Calculated properties

* hexagonal NbMoSe4 (P-6m2), indium on the molybdenum site, substitution level 1/4: rev-vdW-DF2 electronic DOS in a window of about ±0.4 eV centered on the Fermi energy 0.710 states/eV per atom
* Au3CuIn2, (110) film, about 8 Å thick, with Sn for the outermost In: r2SCAN+SOC electronic DOS in a window of about ±0.2 eV centered on the Fermi energy 0.397 states/eV per atom
* Al4PAs3 (Pmm2), neutral As-on-Al antisite (next to 4 As), 32-atom cell, from the pure elements: PET-OMat-S (machine-learned potential) energy of formation 2.1 eV
* trigonal SnSi2Ge3 (P3m1), (11-20) slab, H-capped slab of thickness 6.1 Å: PBE electron affinity (EA) 3.4 eV
* monoclinic W2Se3Te (C2/m): vdW-DF-cx electron effective mass 0.52 m₀
* Li4Zn4As3P (P-43m): MACE-MPA-0 (machine-learned potential) bulk elastic modulus 63 GPa
* orthorhombic InI (indium(I) iodide) (Cmcm), sheet, 1-layer-thick film: PBE0@PBE ionization energy 5.6 eV
* PdSi (P213), (001) surface, 7.3 Å film: WC electronic DOS in a window of about ±0.2 eV centered on the Fermi energy 0.335 states/eV per atom